Simulation summary

Calculations on the band of the antisymmetric C-H stretch of CH3 bonded to Ga (4 modes per cell) at the reacting site after the step Hf-O-H* + GaMe3 → Hf-O-GaMe2* + CH4 (earlier: HfCl4 binds at O-H and loses Cl as HCl, then H2O replaces the grafted group's Cl with OH, releasing HCl (three times)) on OH-terminated α-cristobalite SiO2(101) with 4.9 single Si-OH groups per nm² (in-plane cell area of 1.6 nm²) with PBEsol (remark: the product may have lower forms) yield a mean length of the bonds involved in the stretch of 1.102 Å.